{"compound": "PrZr₃F₁₅", "space_group": "R3m", "method": "r2SCAN", "average on-site force constant of Pr [N/m]": 288, "average on-site force constant of Zr [N/m]": 434, "average on-site force constant of F [N/m]": 123}
{"compound": "CuAlSnS₄", "space_group": "Imma", "method": "r2SCAN", "average on-site force constant of Cu [N/m]": 58, "average on-site force constant of Al [N/m]": 127, "average on-site force constant of Sn [N/m]": 192, "average on-site force constant of S [N/m]": 148}
{"compound": "NaVO₂", "space_group": "C2/m", "method": "r2SCAN+U", "average on-site force constant of Na [N/m]": 81, "average on-site force constant of V [N/m]": 289, "average on-site force constant of O [N/m]": 185}
{"compound": "BaAlH5", "space_group": "Pna21", "method": "r2SCAN", "average on-site force constant of Ba [N/m]": 69, "average on-site force constant of Al [N/m]": 241, "average on-site force constant of H [N/m]": 69}
{"compound": "BiScS₃", "space_group": "R3c", "method": "r2SCAN", "average on-site force constant of Bi [N/m]": 92, "average on-site force constant of Sc [N/m]": 116, "average on-site force constant of S [N/m]": 95}
{"compound": "BaLa₂O₄", "space_group": "Pnma", "method": "r2SCAN", "average on-site force constant of Ba [N/m]": 92, "average on-site force constant of La [N/m]": 192, "average on-site force constant of O [N/m]": 95}
{"compound": "Ba4ZrN4", "space_group": "P-1", "method": "r2SCAN", "average on-site force constant of Ba [N/m]": 84, "average on-site force constant of Zr [N/m]": 377, "average on-site force constant of N [N/m]": 112}
{"compound": "ordered Cs₂K₀.₅Li₀.₅GaF₆", "space_group": "R3̄m", "method": "r2SCAN", "average on-site force constant of Cs [N/m]": 34, "average on-site force constant of K [N/m]": 65, "average on-site force constant of Li [N/m]": 61, "average on-site force constant of Ga [N/m]": 377, "average on-site force constant of F [N/m]": 102}
{"compound": "Ag2SeO3", "space_group": "P21/c", "method": "r2SCAN", "average on-site force constant of Ag [N/m]": 51, "average on-site force constant of Se [N/m]": 500, "average on-site force constant of O [N/m]": 187}
{"compound": "ZnPdO₃", "space_group": "R3̄", "method": "r2SCAN", "average on-site force constant of Zn [N/m]": 137, "average on-site force constant of Pd [N/m]": 593, "average on-site force constant of O [N/m]": 226}
{"compound": "Lu₃AlO₆", "space_group": "Cmc2₁", "method": "r2SCAN", "average on-site force constant of Lu [N/m]": 253, "average on-site force constant of Al [N/m]": 447, "average on-site force constant of O [N/m]": 215}
{"compound": "Ga₂Se₅", "space_group": "I4/m", "method": "r2SCAN+rVV10", "average on-site force constant of Ga [N/m]": 153, "average on-site force constant of Se [N/m]": 113}
{"compound": "nickel(II) niobate", "space_group": "Pbcn", "method": "r2SCAN+U", "average on-site force constant of Ni [N/m]": 179, "average on-site force constant of Nb [N/m]": 507, "average on-site force constant of O [N/m]": 228}
{"compound": "Hf₂TlC MAX phase", "method": "r2SCAN", "average on-site force constant of Hf [N/m]": 241, "average on-site force constant of Tl [N/m]": 89, "average on-site force constant of C [N/m]": 234}
{"compound": "copper aluminum selenide", "space_group": "R3m", "method": "r2SCAN", "average on-site force constant of Cu [N/m]": 75, "average on-site force constant of Al [N/m]": 144, "average on-site force constant of Se [N/m]": 142}
{"compound": "BaLaAgSe₂S", "space_group": "Cmcm", "method": "r2SCAN+rVV10", "average on-site force constant of Ag [N/m]": 62, "average on-site force constant of Ba [N/m]": 58, "average on-site force constant of La [N/m]": 120, "average on-site force constant of Se [N/m]": 80, "average on-site force constant of S [N/m]": 96}
{"compound": "orthorhombic barium metaniobate", "space_group": "C222₁", "method": "r2SCAN", "average on-site force constant of Ba [N/m]": 77, "average on-site force constant of Nb [N/m]": 480, "average on-site force constant of O [N/m]": 206}
{"compound": "ZnSiP", "space_group": "Cm", "method": "r2SCAN+rVV10", "average on-site force constant of Zn [N/m]": 113, "average on-site force constant of Si [N/m]": 203, "average on-site force constant of P [N/m]": 188}
{"compound": "CaTcO3", "space_group": "Pnma", "method": "r2SCAN", "average on-site force constant of Ca [N/m]": 119, "average on-site force constant of Tc [N/m]": 445, "average on-site force constant of O [N/m]": 197}
{"compound": "ScGaAl₂O₆", "space_group": "C2/c", "method": "r2SCAN", "average on-site force constant of Sc [N/m]": 284, "average on-site force constant of Ga [N/m]": 253, "average on-site force constant of Al [N/m]": 424, "average on-site force constant of O [N/m]": 261}
{"compound": "ordered Mg₀.₅Zn₀.₅Se₀.₅S₀.₅", "space_group": "R3m", "method": "r2SCAN", "average on-site force constant of Mg [N/m]": 110, "average on-site force constant of Zn [N/m]": 100, "average on-site force constant of Se [N/m]": 131, "average on-site force constant of S [N/m]": 135}
{"compound": "Mn2Sc2O7", "space_group": "Fd-3m", "method": "r2SCAN+U", "average on-site force constant of Mn [N/m]": 478, "average on-site force constant of Sc [N/m]": 165, "average on-site force constant of O [N/m]": 238}
{"compound": "Li₁₀PbSi₂O₁₀", "space_group": "C2/m", "method": "r2SCAN", "average on-site force constant of Li [N/m]": 83, "average on-site force constant of Pb [N/m]": 180, "average on-site force constant of Si [N/m]": 736, "average on-site force constant of O [N/m]": 247}
{"compound": "CsTmCoS₃", "space_group": "Cmcm", "method": "r2SCAN+rVV10", "average on-site force constant of Cs [N/m]": 33, "average on-site force constant of Tm [N/m]": 143, "average on-site force constant of Co [N/m]": 139, "average on-site force constant of S [N/m]": 119}